Calculated properties

| Crystal | Symmetry | Case | Method | Remark | Average electron effective mass [mₑ] |
|---|---|---|---|---|---|
| Cd5S4Se | R3m, rhombohedral | (0001) in-plane biaxial strain of +0.5% | PBEsol | - | 0.09 |
| CsRb2ReO4 | P-421m, tetragonal | - | vdW-DF2 | doubtful | 3.00 |